{"formula": "Ba7 Hg1 O28 Sr6", "sg": "P-1", "xc": "HSE06 hybrid DFT", "computed band gap [eV]": 3.28}
{"formula": "C2 O6 Rb1 Sc1", "sg": "R-3", "xc": "HSE06 hybrid DFT", "computed band gap [eV]": 5.44}
{"formula": "Be1 Mg3 S4", "sg": "Pmn2_1", "xc": "DD-RSH-CAM", "computed excess of the least direct gap over the band gap by DD-RSH-CAM [eV]": 0.00}
{"formula": "Na1 P1 Sr1", "sg": "P-62m", "xc": "r2SCAN meta-GGA", "density [g/cm³]": 3.09, "energy above competing phases [meV/atom]": -81, "cohesive energy [eV/atom]": 3.07}
{"formula": "Hf1 Ni2 Ta3", "sg": "Fmm2", "case": "(113) facet, no spin", "xc": "r2SCAN meta-GGA", "surface energy [J/m2]": 2.54}
{"formula": "BST50 (BaSrTi2O6)", "sg": "R3m", "case": "sodium at an interstitial site", "xc": "the study of a defect (r2SCAN, against HSE06's band edges)", "defect's formation energy in mid-gap, under the growth that favours it [eV]": 1.47, "mid-gap cost of interstitial Na from its element [eV]": 1.47}
{"formula": "Cu2 Te4 W1", "sg": "Pban", "xc": "r2SCAN+rVV10", "bulk modulus [GPa]": 26}
{"formula": "La3Si2", "sg": "P4/mbm", "xc": "r2SCAN meta-GGA", "bulk modulus [GPa]": 58}